Computed values

| crystal | case | functional | remark | ²⁹Si a_iso [MHz] | axial spin-dipolar term b of the ²⁹Si A-tensor (A∥ = a_iso + 2b) [MHz] |
|---|---|---|---|---|---|
| 4H-silicon carbide | substitutional sulfur impurity at the carbon site neighboring a substitutional vanadium impurity at the silicon site, 4H polytype, charge +1, spin 1, on the quasi-cubic site of C and the quasi-cubic site of Si, about C3v symmetry, nucleus: Si with 4 C at 1.84 to 1.90 Å, 3.16 Å from the atom with the most spin, mean of 6 alike | DFT-HSE06 | the isotropic part lacks core polarization | -5.82 | -0.55 |